DFT results

GaHf3N5 (Pm) / DFT-r2SCAN / calculated energy gap 1.1 eV
CsCl-type cesium iodide (Pm-3m) / an optimally tuned hybrid with spin-orbit coupling / calculated energy gap 6.2 eV; vs experiment: band gap = 6.2 eV